{"compound": "ScTa2Ru", "space_group": "Immm", "method": "r2SCAN", "EFG tensor eigenvalue Vzz for Sc [×10²¹ V/m²]": 3.16, "asymmetry parameter of the electric field gradient at Sc": 0.42, "magnitude of e²qQ/h at the Sc site [MHz]": 16.8, "highest nuclear quadrupole resonance frequency of scandium [MHz]": 3.54, "EFG tensor eigenvalue Vzz for Ta [×10²¹ V/m²]": -13.1, "asymmetry parameter of the electric field gradient at Ta": 0.05}